| compound | space group | theory | result |
|---|---|---|---|
| Mg₈O₉H₂ | C2/m, monoclinic | r2SCAN+rVV10 | volumetric mass density 3.37 g/cm3; energy above the convex hull of competing phases 43 meV atom⁻¹; cohesive energy per atom 5.05 eV per atom |
| CuNaK₂H₆ | I4/mmm, tetragonal | r²SCAN | magnetic moment 0.00 Bohr magnetons per atom |